C15 LuFe2 [Fd-3m] by DFT-PBE → lattice constant a 7.137 Å; vs expt.: a = 7.222 Å (C15 Cu2Mg type)
PtAs2 [Pa-3], Co substituting for Pt, 1 in 8 by DFT-PBE → lattice constant a 6.022 Å, mean distance from the doped site to its 6 nearest neighbours 2.402 Å, change in volume per atom -1.774 %